| crystal | symmetry | case | theory | result |
|---|---|---|---|---|
| Rb₂Se₃ | Cmc2₁, no. 36 | - | HSE06 + SOC | S (undoped, τ ∝ 1/DOS, 900 K) -892 μV K⁻¹ |
| IrAuSe₂ | R3̄m, no. 166 | conduction-band electrons | HSE06 + SOC | absolute Seebeck coefficient S(T = 600 K) at doping level N = 1e+18 cm⁻³ -610 μV K⁻¹; absolute Seebeck coefficient S(T = 600 K) at doping level N = 1e+19 cm⁻³ -412 μV K⁻¹; absolute Seebeck coefficient S(T = 600 K) at doping level N = 1e+20 cm⁻³ -222 μV K⁻¹; absolute Seebeck coefficient S(T = 600 K) at doping level N = 1e+21 cm⁻³ -81 μV K⁻¹ |